Calculated properties

formula; space group; case; theory; remark; CBM depth below vacuum [eV]
monoclinic HfZrS₂Se₂; Cm, no. 8; sheet, 2-layer-thick film; HSE06+D3; doubtful; 4.96
chalcopyrite ZnSiSb₂(1 1 0) slab; -; film thickness 12.8 Å; r²SCAN; -; 4.54
LiO₂Cl; -; Br_Cl defect in a sheet, 1/8 substitution; LDA; doubtful; 1.58
trigonal MgI₂; P3m1, no. 156; sheet, 2-layer-thick film; PBEsol+D3(BJ); -; 2.73
tetragonal CdZn₃O₄(1 0 0) slab; I4̄2m, no. 121; film thickness 9.4 Å; r²SCAN; -; 6.01
Cd2Hg2ZnTe5; I-4m2; (100) surface, 9.1 Å film; r²SCAN; -; 4.07
BiSF; P63mc; (11-20) surface, 8.1 Å film; HSE; -; 3.27
monoclinic Ga₂AlBAs₄(0 1 0) slab; Cm, no. 8; film thickness 3.8 Å; r²SCAN; -; 3.76
trigonal HfZr₂S₆; P3̄1m, no. 162; sheet, 3-layer-thick film; HLE17; -; 6.59
monoclinic KBiO₂(1 0 0) slab; C2/c, no. 15; film thickness 15.9 Å; r²SCAN; -; 3.20
Cd3HgTe4; P3m1; (11-20) surface, 4.6 Å film; HSE; -; 3.13
trigonal Hf₃S₄Se₂; P31m, no. 157; sheet, 2-layer-thick film; rev-vdW-DF2; doubtful; 5.31
orthorhombic CsCu₅Se₃(1 0 0) slab; Pmma, no. 51; film thickness 5.0 Å; vdW-DF2; -; 4.21
cubic MgZrIrAl(1 1 0) slab; F4̄3m, no. 216; film thickness 4.5 Å; HSE; -; 3.70
BaPbHgO2Br2; Cm; (010) surface, 4.1 Å film; r²SCAN; -; 2.55
cubic AgAt(1 1 0) slab; F4̄3m, no. 216; film thickness 11.7 Å; HISS; doubtful: the cells may differ in a second way, such as a distortion that only some of them made, so their differences needn't come from the stated change; 4.50